fragmentation of an isolated SiCl(NH₃) molecule into SiCl⁻ and NH₃ upon electron attachment
functional: r²SCAN-D4//ωB97X-D3(BJ)
remark: not checked against measurements
thermodynamic threshold (T = 0 K): -0.41 eV

gas-phase negative ion formation via e⁻ + SbOCl₂ → SbCl₂⁻ + O
functional: ωB97M-V//ωB97X-D3(BJ)
remark: not checked against measurements; a ground state's spin is unsure
thermodynamic threshold (T = 0 K): 1.05 eV

gas-phase dissociative ionization e⁻ + IrCp(CO)(NCMe) → IrCp(CO)⁺ + MeCN + 2 e⁻, NCMe: acetonitrile
functional: B2GP-PLYP-D3(BJ)//ωB97X-D3(BJ)
remark: not checked against measurements
thermodynamic threshold (T = 0 K): 8.81 eV

gas-phase dissociative ionization e⁻ + LaCl2(OiPr) → LaCl(OiPr) + Cl⁺ + 2 e⁻
functional: PBE0-D3(BJ)//ωB97X-D3(BJ)
remark: not checked against measurements
thermodynamic threshold (T = 0 K): 18.17 eV